tetragonal Fe3Mn2Ge in I4_1/amd, no. 141 by DFT (r2SCAN) => bulk modulus 136 GPa
Tl2Ti2O5 in C2/m by r2SCAN+rVV10 => bulk modulus 77 GPa